Calculated properties

According to optB88-vdW//rev-vdW-DF2, cyclo[C(C(CH2)2)CH(O)CHC(C)CHCH] adsorbed on Ru(0001) (remark: the same calculation in rev-vdW-DF2 missed its lab check) has a formation energy (against CH4(g), H2O(g) and H2(g)) of 8.65 eV.